DFT results

crystal, space group, functional, result
Co3In3P4, Im-3m, r²SCAN+rVV10, theoretical bandgap 0.0 eV
Mg2Zn2SiN4, P-1, DFT (r2SCAN), ρ 4.34 g cm⁻³; E_compound − E_competing phases 16 meV atom⁻¹; E_coh 4.14 eV/atom
SnNbSe4, P2/m, optB86b-vdW, volume per atom 24 A^3/atom
Ti4Cr2InGe (112) surface, P-4m2, DFT (r2SCAN), surface energy γ 1.7 J m⁻²